DFT results

| compound | symmetry | case | theory | remark | log10 of the nitrogen solubility (atoms per host atom) at 100 °C | log10 of the nitrogen solubility (atoms per host atom) at 400 °C | log10 of the nitrogen solubility (atoms per host atom) at 800 °C |
|---|---|---|---|---|---|---|---|
| Ni2Al3 | P-3m1 | N_i, in 1 bar NH3 + 1 bar H2, provided no compound precipitates | r2SCAN | not checked against measurements; the lowest interstitial has a host atom off its site, which may take a high barrier to reach; in the undisturbed crystal it would dissolve less, bind to vacancies more strongly and perhaps move faster | -16.1 | -8.1 | -4.1 |
| Mo3Si | Pm-3n | N_i, N2 partial pressure of 1 bar, provided no compound precipitates | PBEsol on rescaled r2SCAN geometries | not checked against measurements | -32.8 | -19.9 | -13.8 |